Formula  Symmetry  Case  Method  Result
MoZrHf2Si2  Fmm2  -  DFT (r2SCAN)  density of electronic states g(E) within roughly 0.2 eV on either side of the Fermi level 0.628 states/eV per atom; Drude plasma energy ħω_p averaged over directions 3.605 eV; orientationally averaged ρλ figure of merit 15.05 10⁻¹⁶ Ω m²
AuPd2Hf  I4/mmm  -  LDA (VWN)  density of electronic states g(E) within roughly 0.2 eV on either side of the Fermi level 0.308 states/eV per atom; ⟨vF⟩ 6.250 10⁵ m/s
Mo5V3  P4/mmm  -1.5% (001) biaxial strain  DFT-PBEsol  density of electronic states g(E) within roughly 0.2 eV on either side of the Fermi level 0.556 states/eV per atom; energy relative to the unstrained structure 10.24 meV per atom; ⟨σ∥⟩ (tension positive) -7.887 GPa
Ga2Ag3Ca  Cmmm  -  DFT-PBEsol  density of electronic states g(E) within roughly 0.2 eV on either side of the Fermi level 0.343 states/eV per atom; Hill-averaged shear modulus GH 36.12 GPa; VRH-averaged elastic modulus E 94.23 GPa; Drude plasma energy ħω_p averaged over directions 5.978 eV; orientationally averaged ρλ figure of merit 12.70 10⁻¹⁶ Ω m²; Poisson's ratio νH in the Hill approximation 0.304
Be2Hf  P6/mmm  -  HISS  density of electronic states g(E) within roughly 0.2 eV on either side of the Fermi level 0.373 states/eV per atom; ⟨vF⟩ 7.173 10⁵ m/s
BeCdGe2Bi4  I-4  -  hybrid DFT (HSE06)  density of electronic states g(E) within roughly 0.2 eV on either side of the Fermi level 0.048 states/eV per atom
NbTa2  I4/mmm  -  DFT (r2SCAN)  density of electronic states g(E) within roughly 0.2 eV on either side of the Fermi level 1.337 states/eV per atom; ⟨vF⟩ 5.134 10⁵ m/s; Drude plasma energy ħω_p averaged over directions 8.297 eV; in-plane Drude plasma frequency 8.608 eV; Drude plasma energy ħω_p along the c axis 7.638 eV; orientationally averaged ρλ figure of merit 4.592 10⁻¹⁶ Ω m²
CoIrRuNb  Pmmm  -0.8% (001) biaxial strain  hybrid DFT (HSE06)  density of electronic states g(E) within roughly 0.2 eV on either side of the Fermi level 0.463 states/eV per atom; ⟨vF⟩ 6.007 10⁵ m/s; energy relative to the unstrained structure 2.921 meV per atom; ⟨σ∥⟩ (tension positive) -4.316 GPa
Rh2In3  P-3m1  -1.6% uniaxial strain along [0001]  SCAN+rVV10  density of electronic states g(E) within roughly 0.2 eV on either side of the Fermi level 0.619 states/eV per atom; energy relative to the unstrained structure 4.291 meV per atom; uniaxial tensile stress (negative in compression) -3.968 GPa
WNbTe4  Cm  -  DFT (r2SCAN)  density of electronic states g(E) within roughly 0.2 eV on either side of the Fermi level 0.389 states/eV per atom
dinickel silicide  Fm-3m  -  hybrid DFT (HSE06)  density of electronic states g(E) within roughly 0.2 eV on either side of the Fermi level 0.490 states/eV per atom; ⟨vF⟩ 6.716 10⁵ m/s
Ag2Y2Te  P-6m2  -  DFT (r2SCAN)  density of electronic states g(E) within roughly 0.2 eV on either side of the Fermi level 0.917 states/eV per atom; Hill-averaged shear modulus GH 8.08 GPa; VRH-averaged elastic modulus E 23.27 GPa; elastic modulus C11 91.88 GPa; elastic modulus C12 67.90 GPa; elastic modulus C13 51.42 GPa
scandium disilicide  P2_1/m  keeping the TiSi2 lattice  DFT (r2SCAN)  density of electronic states g(E) within roughly 0.2 eV on either side of the Fermi level 0.313 states/eV per atom
antiperovskite InSc3N  Pm-3m  -  rMS-RPBEl  density of electronic states g(E) within roughly 0.2 eV on either side of the Fermi level 0.493 states/eV per atom
TaZrTiSe6  P3m1  (0001) plane strained biaxially by +1.5%, remaining dimensions unchanged  rVV10  density of electronic states g(E) within roughly 0.2 eV on either side of the Fermi level 0.442 states/eV per atom; energy relative to the unstrained structure 4.331 meV per atom; ⟨σ∥⟩ (tension positive) 1.845 GPa
Al2CuAg  Pmm2  -  WC  density of electronic states g(E) within roughly 0.2 eV on either side of the Fermi level 0.215 states/eV per atom; ⟨vF⟩ 7.821 10⁵ m/s